| crystal | case | functional | remark | thermodynamic energy threshold E_thr at 0 K [eV] |
|---|---|---|---|---|
| dissociative electron attachment to gas-phase TaCl3 yielding Cl⁻ and TaCl2 | - | B2GP-PLYP-D3(BJ)//ωB97X-D3(BJ) | not checked against measurements; a ground state's spin is unsure | 1.36 |
| gas-phase reaction e + H2NCH2CH2NH2 → NH2CH2CH2⁺ + NH2⁻ + e (ion-pair formation, rearranged cation) | parent molecule: ethylenediamine | B2GP-PLYP-D3(BJ)//ωB97X-D3(BJ) | not checked against measurements | 8.12 |